CuS (space group F-43m) was studied in PBEsol, where its logarithmic mean energy of the phonons that couple equals 13.1 meV, its London penetration depth without defects equals 41 nm, its coherence length without defects equals 309 nm, its spread of the superconducting gap over the Fermi surface equals 33 % and its product of λ and the phonons' mean square energy equals 255 meV².

Within PBEsol, In₂Nb₃Hf₂Lu (space group P4/mmm, No. 123) is found to have a logarithmic mean energy of the phonons that couple of 11.6 meV, a London penetration depth without defects of 59 nm, a coherence length without defects of 67 nm, a spread of the superconducting gap over the Fermi surface of 158 % and a product of λ and the phonons' mean square energy of 165 meV².

Within PBEsol, half-Heusler NiMgSb is found to have a logarithmic mean energy of the phonons that couple of 17.3 meV and a product of λ and the phonons' mean square energy of 105 meV².

Within r2SCAN, Al₃Be (space group Pm3̄m, No. 221) is found to have a logarithmic mean energy of the phonons that couple of 29.3 meV, a London penetration depth without defects in r2SCAN of 21 nm, a coherence length without defects in r2SCAN of 250 nm, a spread of the superconducting gap over the Fermi surface in r2SCAN of 29 % and a product of λ and the phonons' mean square energy in r2SCAN of 645 meV².